DFT results

Compound  Symmetry  Method  Volume [Å³/atom]
SnTiVN4  Cmc2_1, #36  HISS  10